Calculated properties

zircon-type O4SiZr, Y-on-Zr substitution by DD-RSH-CAM => shortest Y–O bond length, q = +1 2.14 Å, Δr(Y) from the lattice site, q = +1 0.22 Å, shortest Y–O bond length, q = 0 2.16 Å, Δr(Y) from the lattice site, q = 0 0.11 Å, shortest Y–O bond length, q = -1 2.24 Å, Δr(Y) from the lattice site, q = -1 0.00 Å
an adatom of Pt on free-standing monolayer 1T-SnS2 by HSE06 (remark: such values missed their lab check) => (+/0) level relative to the valence band maximum 1.10 eV, (+/0) level's depth below the conduction band minimum 1.42 eV, vacuum-aligned ε(+1/0) -6.34 eV
gas-phase reaction [MgF2]2 → 2 MgF2 by ωB97M-V//PBE0-D3(BJ) (remark: not checked against measurements) => dissociation enthalpy (T = 298 K) 246.6 kJ mol⁻¹, Gibbs free energy of reaction at 298 K and 1 bar 205 kJ mol⁻¹, Gibbs free energy of reaction at 500 K and 1 bar 175 kJ mol⁻¹, Gibbs free energy of reaction at 700 K and 1 bar 146 kJ mol⁻¹
In-Ga-Zn oxide (amorphous, 1:4:1 metal atomic ratio), O atom (neighbours Ga at 1.87 Å (which has 3 O), Ga at 1.89 Å (4 O), In at 2.21 Å (5 O); 2.8 Å from the defect) at an O vacancy (charge +1; the missing O was bonded to 3 Ga; nearest metals Ga at 1.7 Å, Ga at 2.1 Å, Ga at 2.4 Å, Ga at 3.4 Å and In at 3.6 Å) by r²SCAN (remark: not checked against measurements; a learned potential made the glass; this form is never the stable one in HSE06) => oxygen-17 isotropic hyperfine coupling (HFC) -41.6 MHz, smallest-magnitude principal value of the ¹⁷O hyperfine tensor -34.9 MHz, ¹⁷O HFC tensor principal value of intermediate magnitude -35.0 MHz, ¹⁷O hyperfine principal value (largest in magnitude) -55.0 MHz
In-Ga-Zn oxide (amorphous, 2:2:1 metal atomic ratio), O atom (bonded to 2 In and 2 Zn; 3.88 Å from the defect) at interstitial H (charge -1; as H on metal; nearest metals In at 1.8 Å, In at 1.9 Å, Ga at 2.7 Å, Ga at 3.2 Å and In at 3.4 Å) by r²SCAN (remark: not checked against measurements; a learned potential made the glass; usually not the lowest form at this charge; without the cell's charged background, about 0.2 eV higher per unit of positive charge; with the core hole its sign may differ) => initial-state O 1s core-level binding energy shift relative to the O average in the defect-free film 0.10 eV, initial-state oxygen 1s core-electron binding energy minus that of the same atom without the defect -0.15 eV
a-In-Ga-O (cation ratio In:Ga = 3:1), In atom (bonded to 6 O; 3.76 Å from the defect) at an O vacancy (charge 0; the missing O was bonded to 3 In; nearest metals In at 1.7 Å, In at 2.0 Å, In at 2.1 Å, In at 3.7 Å and In at 3.7 Å) by r²SCAN (remark: such values missed their lab check, which had only other elements; a learned potential made the glass; the structure isn't a minimum in HSE06; it may ionize in a larger cell) => QCC C_Q for In-115 177 MHz, η (EFG) 0.58
freestanding ZrO2 membrane with (001) faces and 4 cation layers, derived from the antipolar orthorhombic Pbca polymorph, indexing cell: 10.1 × 5.3 × 5.1 Å, adsorbates: none by one-shot HSE06 on r2SCAN+rVV10 orbitals and geometries (remark: not checked against measurements; it may have no barrier to the lower form; only metastable; the k-mesh can miss a band edge) => ionisation energy (mean of both faces) 7.75 eV, average electron affinity (EA) of the top and bottom surfaces 2.64 eV, theoretical electronic band gap (counting any surface states) 5.10 eV
methylated amorphous SiO2 (a model of SiOCH), with 2.8 Si-CH3 and 1.4 OH per nm², carrying the product of O-H* + Ru(C6H6)(chd) → O-Ru(C6H6)(chd·H)*, reaction Ru(C6H6)(chd·H)* + H2 → RuH(C6H6)(chd·H)* + H* (with that H on an atom that held the fragment), 1.45 nm² cell by rev-vdW-DF2//r2SCAN+rVV10 (remark: not checked against measurements; a product has no bond to the surface, and might desorb; one patch of a glass that a learned potential made; other bonds change too; the slab may have a lower form) => E(adsorbed products) − E(separated reactants) -0.38 eV
wurtzite ZnO with Be on 8.33% of the cation sites, (0001) film at 0% biaxial strain, one quasi-random Zn44Be4O48 cell by LDA (remark: the same calculation in r2SCAN+rVV10 missed its lab check) => ε_∞ perpendicular to c 4.67, electronic dielectric constant along [0001] 4.76
Si dangling bond (backed by two N and one O) with As in place of the Si near the interface of SiO2 on Si3N4, 0.7 angstroms inside the Si3N4 (amorphous) from interface 2 by HSE06 (remark: one site in one model; this method missed its lab check) => isotropic hyperfine coupling constant A_iso of the 75As nucleus with the most spin density, charge state -1 61.7 MHz
gas-phase dissociative ionization e⁻ + PHEt → PH + C2H5⁺ + 2 e⁻ by PBE0-D3(BJ)//ωB97X-D3(BJ) (remark: not checked against measurements) => thermochemical threshold at 0 K 10.89 eV
N-WF5* on amorphous Si3N4 (4.3 NH2 nm⁻², 4.3 NH nm⁻²) formed from WF6 and N-H* by HF elimination, H2 adsorbed, cell footprint 1.16 nm², gas pressure set to 10 Pa by transition-state theory on r2SCAN+rVV10 (remark: not checked against measurements; one patch of a glass that a learned potential made; the precursor's own reaction is doubtful; the slab has a lower form) => log₁₀ of the equilibrium fractional surface coverage of the undissociated molecule at 250 °C, reactions excluded -7.7
amorphous In-Ga-Zn oxide (In:Ga:Zn = 1:1:4), O atom (bonded to 1 In and 3 Zn; 3.54 Å from the defect) at interstitial H (charge -1; as a hydroxyl; nearest metals Zn at 2.4 Å, Zn at 2.6 Å, Zn at 2.6 Å, Ga at 2.7 Å and In at 2.7 Å) by r²SCAN (remark: such values missed their lab check; a learned potential made the glass; the structure isn't a minimum in HSE06; it may ionize in a larger cell; metals trap two of the electrons, and in HSE06 such forms are almost never as stable as charge +1) => ¹⁷O C_Q -2.74 MHz, η (EFG) 0.46
gas-phase ion-pair formation e⁻ + GaCl(OiPr) → GaCl⁻ + OiPr⁺ (rearranged) + e⁻ by ωB97M-V//ωB97X-D3(BJ) (remark: not checked against measurements) => thermochemical threshold at 0 K 6.85 eV
4H-CSi, diffusion of interstitial Fe, path: the lowest for long-range travel within one plane, charge 0 by GGA-PBEsol (remark: a rival form or path lies close; the supercell may bias an open shell's anisotropy; not checked against measurements) => ∂E_m/∂ε_biax in the (001) plane, tensile strain positive -104 meV/%, minimum strain derivative of the migration barrier over orientations, uniaxial stress along [100] (tensile strain positive) -106 meV/%, highest change in migration barrier per unit tensile strain over all orientations, uniaxial stress along [100] 17 meV/%
amorphous InGaZnO4 (a-InGaZnO4), O atom (bonded to 1 Ga and 3 Zn; to 1 Ga and 2 Zn without the defect; 3.57 Å from the defect) at an O vacancy holding one H (charge +1; as H on metal; the missing O was bonded to 1 In, 1 Ga and 2 Zn; nearest metals Ga at 1.9 Å, In at 2.3 Å, Zn at 2.6 Å, Zn at 3.1 Å and In at 3.6 Å) by HSE06 on r2SCAN geometries (remark: such values missed their lab check; a learned potential made the glass; includes a lasting rearrangement of the glass) => ¹⁷O C_Q 3.09 MHz
the gas-phase reaction Al(N(CH3)2)F2 → AlHF2 + CH3NCH2 by transition-state theory on PBE0-D3(BJ) with Lindemann falloff (remark: the same calculation in ωB97M-V missed its lab check on main-group rates; the saddle lies below the separated products) => log10 k (s⁻¹) at 300 °C in 100 Pa N2 -1.2
pristine Ru(0001), C atom (bonded to 3 H and N; one of 8 alike) of intact adsorbed Zr(NMe2)4, surface coverage 0.99 nm⁻² by PBEsol ΔSCF on r2SCAN+rVV10 geometries (remark: not checked against measurements) => C 1s core-level shift (CLS) referenced to C bonded to 3 H and N in a free Zr(NMe2)4 molecule, with the adsorbate-free substrate's work function added -0.41 eV
Re atom at the Σ3 twist boundary on the (110) plane of bcc Mo, solute coverage of one atom per 0.84 nm² by r²SCAN (remark: only its sign was checked against measurements) => ΔW_sep per solute atom (Rice-Wang), solute at the most stable site of either fracture surface, negative for embrittlement 0.14 eV, change in work of separation per unit area (solute at its most stable site on either fracture surface) 0.03 J m-2
Ga-substituted polar orthorhombic ZrO2 with Ga on 6.25% of cation sites and 1.56% of the O sites vacant to compensate it, (111) film, ε_xx = ε_yy = +2%, single SQS cell (Zr30Ga2O63) by r2SCAN+rVV10 (remark: not checked against measurements) => direction-averaged clamped-strain static permittivity 30.7, low-frequency dielectric constant along the growth direction at constant strain 33.5, average ion-clamped dielectric constant ε_∞ 4.96, ε_11^S (static, a = long axis) 21.4, constant-strain static dielectric constant, b-axis component 31.5, static relative permittivity ε_r along the polar c-axis at constant strain 39.1
Cl⁻ formation from gaseous CFCl by electron-induced ion-pair dissociation, leaving CF⁺ by B2GP-PLYP-D3(BJ)//ωB97X-D3(BJ) (remark: not checked against measurements) => thermochemical threshold at 0 K 9.01 eV
the reaction Ni(iPr-amd)2* + H* → Ni(iPr-amd)* + HiPr-amd* on Al/Ni-terminated NiAl(110), HiPr-amd: N,N'-diisopropylacetamidine, iPr-amd: N,N'-diisopropylacetamidinate by r2SCAN+rVV10//rev-vdW-DF2 (remark: the same calculation in rev-vdW-DF2 missed its lab check; the saddle is only one stage's, and another may be higher; DFT didn't follow the whole path) => activation energy E_a (reference: reactants adsorbed separately) 0.64 eV
extra carbon atom in an interstitial position near the SiO2/SiC(11-20) boundary (4H polytype), 0.9 Å into the amorphous SiO2 from interface 1, bonded to 1 C + 1 O at charge +2, bonded to 1 O at charge -2 by HSE06 (remark: one site in one model; one charge is only metastable; includes a wider rearrangement of the stack; the defect moves or rebonds away from this site; not converged with the cell's size; its depth differs with its charge; this method missed its lab check; includes rebonding) => ΔQ (0/-2) 10.0 amu^½ Å
Cl⁻ formation from gaseous MoCl3I by electron-induced ion-pair dissociation, leaving MoCl2I⁺ by PBE0-D3(BJ)//ωB97X-D3(BJ) (remark: not checked against measurements) => thermochemical threshold at 0 K 8.63 eV